DFT results

Crystal, Case, Functional, Remark, Result
the aqueous cleavage of the Si-Si bond of SiH3-SiH3 (a cluster model of silicon) by HF2⁻, "2 further explicit waters, etchant at 1 mol/L, associative path", LC-ωPBE-D3(BJ)/SMD//B3LYP-D4, "this method missed its lab check; no saddle was found, so a constrained structure stands in for it", "Gibbs free energy ΔG at 25 °C of the second transition state, in which the Si–Si bond breaks, referenced to infinitely separated reactants 112.4 kJ mol⁻¹"
pristine p(2×2)-reconstructed Ge(100) with buckled dimers, "N atom (bonded to 2 C and Hf, and to Ge of the surface; one of 2 alike) of intact adsorbed HfCp(NMe2)3, coverage 0.78 per nm²", r2SCAN ΔSCF on r2SCAN+rVV10 geometries, "its lab check passed, but had no case like this; partly dissociated, with a bond stretched by over 18%", "N 1s core-level binding energy (CLBE, from the surface's pre-adsorption vacuum level, aligned to one measured peak) 403.83 eV"
earliest intermediate in the cleavage of the Ta-O bond joining TaO(OH)2 to OTaO(OH)2 (a Ta2O5 cluster model) by aqueous HF2⁻ accompanied by NH4⁺, "3 further explicit waters, etchant at 1 mol/L, its parts already together, a path on which the metal first binds the new group; at this point: with the bond whole and a new group other than water on the metal", B3LYP-D4/C-PCM, -, ∠(new ligand–central atom–leaving group) 85 degrees
amorphous 1:3:6 indium-gallium-zinc oxide, "Zn atom (bonded to 4 O; 2.87 Å from the defect) at interstitial H (charge -1; as H on metal; nearest metals Zn at 1.7 Å, Ga at 1.9 Å, Ga at 2.8 Å, In at 2.8 Å and Zn at 2.9 Å)", LAK on r2SCAN geometries, such values missed their lab check; a learned potential made the glass; usually not the lowest form at this charge, ⁶⁷Zn quadrupole coupling C_Q (eQV_zz/h) -17.3 MHz
"SiH2Cl2 on hydroxyl-covered α-Al2O3 (1-102) with μ1-OH and bridging OH densities of 4.1 and 4.1 nm⁻², respectively", "coverage 0.82 per nm², intact", rev-vdW-DF2//r2SCAN+rVV10, "not checked against measurements; at best metastable, as a reacted form is lower in r2SCAN+rVV10", "E_slab+ads − E_slab − E_ads,free -1.33 eV"
hydroxylated (0001) surface of hexagonal La2O3 with 10.0 OH groups per nm², "C atom (in C8H20N2OTa; bonded to 3 H and C; one of 5 alike) of the adsorbed product of the step O-Ta(NtBu)(NEt2)2* + H2O → O-Ta(NtBu)(NEt2)(OH)* + HNEt2 (earlier: Ta(NtBu)(NEt2)3 binds at O-H and loses NEt2 as HNEt2), coverage 0.83 per nm²", PBEsol ΔSCF on r2SCAN+rVV10 geometries, "its lab check passed, but had no case like this; one of several forms of this termination; the surface is metastable, as it has a lower form; the product may have lower forms; a little less sure, as it converged slowly", "C 1s core-level binding energy (CLBE, from the surface's pre-adsorption vacuum level, aligned to one measured peak) 288.34 eV"
reaction Rh(CH2CHCHCH)(Cp)* → Rh(Cp)* + CH2CHCHCH* on Rh(100), -, rev-vdW-DF2, "this method missed its lab check; an adsorbate's ring lies on the surface, and has nearly left its metal; the barrier may be too low, as DFT didn't follow the whole path", reaction barrier measured from the adsorbed reactant 0.93 eV
"Si(111), with one OH on each top Si atom, after replacing 2.6 OH per nm² by Cl", 1.15 nm² cell, HSE06//r2SCAN+rVV10, r2SCAN+rVV10 missed its lab check on level shifts, vacuum-referenced VBM of the slab's upper half -5.41 eV; local LUMO energy in the slab's upper half (vacuum level as zero) -3.84 eV